Calculated properties

crystal & case & functional & remark & net per-cycle Si growth at 300 °C [atoms/nm²] & net per-cycle Ti growth at 300 °C [atoms/nm²] \\
\hline
three-step thermal ALD process for TiSi2 with a Ti(C6H6)2 dose, a SiCl4 dose and a H2 dose, in that order, on Si/Ti-terminated C54-TiSi2(131) (cell axes a < b < c) & doses: 10 Pa for 2 s then 100 Pa for 10 s then 100 Pa for 10 s, with 5 s purges & a mean-field microkinetic model on optB88-vdW//rev-vdW-DF2 (worse than guessing on published processes) & this model missed its lab check; the model has no sink for the precursor's carbon, so any that stays limits growth; self-limited growth, off the film's composition, with solid SiC favoured; not yet steady & 0.29 & 0.27 \\